O(ads) on Ru(0001) with 1.9 C5H4Et(ads) per nm² already present, in-plane cell area 1.59 nm² / rev-vdW-DF2 (remark: this method missed its lab check on clean surfaces; the clean surface's cell may differ in width) / weakening of adsorption relative to the clean surface (positive if weaker): 0.11 eV
H_ad on acac/Ir(111) with an acac areal density of 3.1 nm⁻², 1.61 nm² cell, acac: acetylacetonate / r²SCAN+rVV10//rev-vdW-DF2 (remark: the same calculation in rev-vdW-DF2 missed its lab check on clean surfaces; the layer rearranges into a lower form than its reference; the search may have missed a lower arrangement of the layer; the clean surface's cell may differ in width) / weakening of adsorption relative to the clean surface (positive if weaker): 0.17 eV
atomic O adsorbed on Rh(111) precovered with 1.9 acac per nm², 1.57 nm² cell, acac: acetylacetonate / r²SCAN+rVV10//rev-vdW-DF2 (remark: the same calculation in rev-vdW-DF2 missed its lab check on clean surfaces; the slab's lower magnetic state isn't used; the clean surface's cell may differ in width) / weakening of adsorption relative to the clean surface (positive if weaker): 0.06 eV
atomic H adsorbed on Mo(110) precovered with 1.7 PhEt per nm², 1.75 nm² cell, PhEt: ethylbenzene / optB88-vdW//rev-vdW-DF2 (remark: the same calculation in rev-vdW-DF2 missed its lab check on clean surfaces; the search may have missed a lower arrangement of the layer; the clean surface's cell may differ in width) / weakening of adsorption relative to the clean surface (positive if weaker): 0.00 eV